Calculated properties

DFT (r2SCAN) predicts that the Σ3 (7 7 -11)/(-5 -5 13)[1-10] asymmetric tilt grain boundary in fcc Ir has a minimum Ir-Ir internuclear distance of 2.60 Å.